According to optB88-vdW, a sheet of orthorhombic LuLaTe6 in Amm2, no. 38 (1-layer) has a density of states within about 0.2 eV of the Fermi level of 0.230 states/eV per atom.